Computed values

Q: What does ωB97M-V//ωB97X-D3(BJ) give for the gas-phase ion-pair formation e⁻ + Sn(OH)(OiPr) → Sn(OiPr)⁺ + OH⁻ + e⁻ (remark: not checked against measurements)?
A: The thermochemical threshold energy at 0 K is 8.67 eV.

Q: What does B2GP-PLYP-D3(BJ)//ωB97X-D3(BJ) give for the gas-phase EI fragmentation pathway CF₃SH + e⁻ → [CF₃]⁺ + SH + 2e⁻ (parent molecule: trifluoromethanethiol) (remark: not checked against measurements)?
A: The thermochemical threshold energy at 0 K is 12.22 eV.

Q: What does PBE0-D3(BJ)//ωB97X-D3(BJ) give for the gas-phase dissociative electron attachment e⁻ + TeH(CF3) → TeH⁻ + CF3 (remark: not checked against measurements)?
A: The thermochemical threshold energy at 0 K is 0.09 eV.

Task: estimate the r²SCAN-D4//ωB97X-D3(BJ) result for the gas-phase dissociative ionization e⁻ + Sn(vinyl)2 → Sn(vinyl) + C2H3⁺ + 2 e⁻ (remark: not checked against measurements).
Answer: thermochemical threshold energy at 0 K 11.34 eV

Task: estimate the r²SCAN-D4//ωB97X-D3(BJ) result for the gas-phase dissociative electron attachment e⁻ + Hf(OMe)4(OH2) → Hf(OMe)3(OH2) + OCH3⁻ (remark: not checked against measurements).
Answer: thermochemical threshold energy at 0 K 3.54 eV

Task: estimate the ωB97M-V//ωB97X-D3(BJ) result for the gas-phase dissociative ionization e⁻ + MoFCl → MoF + Cl⁺ + 2 e⁻ (remark: not checked against measurements).
Answer: thermochemical threshold energy at 0 K 17.08 eV

Q: What does ωB97M-V//ωB97X-D3(BJ) give for the gas-phase dissociative ionization e⁻ + MoO(NMe2) → MoO + NMe2⁺ + 2 e⁻ (remark: not checked against measurements; a ground state's spin is unsure; the ion is taken intact, though it has a lower isomer)?
A: The thermochemical threshold energy at 0 K is 12.38 eV.

Q: What does PBE0-D3(BJ)//ωB97X-D3(BJ) give for the gas-phase dissociative electron attachment e⁻ + Nb(NtBu)Br3 → Nb(NtBu)Br2⁻ + Br (remark: not checked against measurements)?
A: The thermochemical threshold energy at 0 K is 2.15 eV.

Task: estimate the PBE0-D3(BJ)//ωB97X-D3(BJ) result for the gas-phase dissociative ionization e⁻ + SnMeCl → SnMe + Cl⁺ + 2 e⁻ (remark: not checked against measurements).
Answer: thermochemical threshold energy at 0 K 16.95 eV

Q: What does B2GP-PLYP-D3(BJ)//ωB97X-D3(BJ) give for the gas-phase DI channel e⁻ + TaO₂I → 2e⁻ + TaO₂⁺ + I (remark: not checked against measurements)?
A: The thermochemical threshold energy at 0 K is 11.86 eV.

Q: What does PBE0-D3(BJ)//ωB97X-D3(BJ) give for the electron-induced loss of a singly charged fluorine cation from gas-phase InF(NH₂)₂ leaving neutral In(NH₂)₂ and 2 free electrons (remark: not checked against measurements)?
A: The thermochemical threshold energy at 0 K is 22.16 eV.

Q: What does ωB97M-V//ωB97X-D3(BJ) give for the gas-phase dissociative ionization e⁻ + SiH3(CH2SiMe3) → SiH2(CH2SiMe3) + H⁺ + 2 e⁻ (remark: not checked against measurements)?
A: The thermochemical threshold energy at 0 K is 17.38 eV.

Task: estimate the r²SCAN-D4//ωB97X-D3(BJ) result for the gas-phase dissociative electron attachment e⁻ + AlH2(OtBu) → AlH(OtBu)⁻ + H (remark: not checked against measurements).
Answer: thermochemical threshold energy at 0 K 2.41 eV

Q: What does ωB97M-V//ωB97X-D3(BJ) give for the gas-phase DEA reaction e⁻ + IO → O⁻ + I (remark: not checked against measurements)?
A: The thermochemical threshold energy at 0 K is 0.69 eV.

Q: What does B2GP-PLYP-D3(BJ)//ωB97X-D3(BJ) give for the gas-phase dissociative ionization e⁻ + RhCp(CO)(SMe2) → RhCp(SMe2) + CO⁺ + 2 e⁻ (remark: not checked against measurements; a ground state's spin is unsure)?
A: The thermochemical threshold energy at 0 K is 16.84 eV.

Q: What does ωB97M-V//ωB97X-D3(BJ) give for the gas-phase DEA reaction SeHCl + e⁻ → SeCl + H⁻ (remark: not checked against measurements)?
A: The thermochemical threshold energy at 0 K is 2.21 eV.